Task: estimate the r²SCAN result for AgScV2O7 (space group C2).
Answer: mean on-site interatomic force constant (IFC) for Ag 53 N/m, mean on-site interatomic force constant (IFC) for Sc 212 N/m, mean on-site interatomic force constant (IFC) for V 756 N/m and mean on-site interatomic force constant (IFC) for O 236 N/m

Task: estimate the r²SCAN result for TlZr2(PO4)3 (space group R-3c).
Answer: mean on-site interatomic force constant (IFC) for Tl 27 N/m, mean on-site interatomic force constant (IFC) for Zr 388 N/m, mean on-site interatomic force constant (IFC) for P 1005 N/m and mean on-site interatomic force constant (IFC) for O 344 N/m